Calculated properties

We ran r²SCAN on Ru substituting for Cu at the coincidence interface of Al-terminated θ-CuAl2(001) with N-terminated WC-type TaN(0001) (most stable site, one solute atom per 1.08 nm², matched at 3:15 surface cells, rotated by 15°, TaN strained by 0.1% and -3.7%) (remark: an idealized interface, with no sites tried inside the TaN) and found that its r_min(Ru–Al) measured from the solute is 2.53 Å, its r_min(Ru–Cu) measured from the solute is 2.54 Å and its volume of the Voronoi polyhedron around the Ru solute is 14.0 Å3.